First-principles data

[DFT (PBEsol)] Ni2Al [I4/mcm]: cell volume per atom = 12 Å3/atom
[DFT (PBEsol)] MgB12, freestanding sheet: formation enthalpy = 1.0 eV atom⁻¹